Simulation summary

PbCO₂Cl(110) slab in C2/m, 12.4 Å slab / r2SCAN / ionisation energy 6.8 eV
Sr3As2 in P-3m1, (0001) surface, 13.5 Å film / TASK / ionisation energy 2.7 eV
AcFBrI in R3m, sheet, 2 layers / HSEsol (remark: doubtful) / ionisation energy 7.3 eV
MgCdS2 in R3m, (11-20) surface, 4.1 Å film / TASK / ionisation energy 6.5 eV
zincblende beryllium monoxide(110) slab, 5.4 Å slab / HISS / ionisation energy 9.1 eV
MgAg2GeS4 in I-4, (100) surface, 5.6 Å film / PBEsol / ionisation energy 5.7 eV
SrGaBi in Pnma, (010) surface, 9.7 Å film / vdW-DF3-opt1 / ionisation energy 3.8 eV
CuZn₂P₂O₈(001) slab in P1̄, 18.4 Å slab / r2SCAN+D3(BJ) / ionisation energy 7.5 eV